Simulation summary

[r²SCAN] gallium aluminum oxide Ga3AlO6 [Cmc2_1] (remark: doubtful): m_h* (harmonic average over directions) = 1.397 m_e
[GGA-PBEsol] NaCl [R3m]: m_h* (harmonic average over directions) = 2.141 m_e
[AK13] francium potassium gallium chloride Fr2KGaCl6 [Fm-3m] (remark: doubtful): m_h* (harmonic average over directions) = 5.129 m_e
[GLLB-SC] monoclinic CaGe2O5, 12 GPa: m_h* (harmonic average over directions) = 2.730 m_e
[DFT-LDA] La2Te2S [R-3m]: m_h* (harmonic average over directions) = 1.300 m_e
[PBEsol+D3(BJ)] indium sulfide InS [Pnnm]: m_h* (harmonic average over directions) = 0.650 m_e
[GGA-PBEsol] MgZn3S3Te [P3m1], +4.5% shear deformation between [0001] and [1-100]: m_h* (harmonic average over directions) = 0.287 m_e, ΔE vs. the undeformed cell = 2.469 meV/atom, tangential stress = 0.721 GPa
[SCAN] GeTiO3 [P4mm]: m_h* (harmonic average over directions) = 0.649 m_e
[HSE] InPS2Se2 [P1] (remark: doubtful): m_h* (harmonic average over directions) = 0.809 m_e
[rev-vdW-DF2] Al4Se3S [P3m1]: m_h* (harmonic average over directions) = 0.445 m_e
[GGA-PBEsol] Pb7STe6 [C2/m]: m_h* (harmonic average over directions) = 0.106 m_e
[DFT-LDA] C4H6N2Se3 [P2_1/c]: m_h* (harmonic average over directions) = 4.118 m_e